{"formula": "isolated slab with 6 metal-atom layers built from bulk P42/nmc HfO2 in the (101) orientation", "case": "indices based on a 3.6 × 3.6 × 5.2 Å unit cell, 1×2 in-plane supercell, no adsorbates", "xc": "PBEsol on r2SCAN+rVV10 geometries", "remark": "not checked against measurements", "energy of the uncleaved crystal above the bulk monoclinic phase (space group P21/c) [meV per cation]": 134.8}
{"formula": "a free-standing (011) film of 8 cation layers cut from polar orthorhombic (Pca21) Hf0.5Zr0.5O2", "case": "polar axis c, Hf and Zr in alternate planes, 1×2 cell, with 3 × (F⁻ added on the positive face and O replaced by F on the negative face) per 75 Å² cell", "xc": "r2SCAN+rVV10", "remark": "not checked against measurements", "energy of the uncleaved crystal above the bulk monoclinic phase (space group P21/c) [meV per cation]": 38.7, "difference in vacuum energy level, positively poled face minus negatively poled face [eV]": -0.01}
{"formula": "c-ZrO2 (111) slab in vacuum (Fm-3m, 3 cation layers)", "case": "pristine surface, fixed symmetry", "xc": "r2SCAN on r2SCAN+rVV10 geometries", "remark": "not checked against measurements", "energy of the uncleaved crystal above the bulk monoclinic phase (space group P21/c) [meV per cation]": 167.6}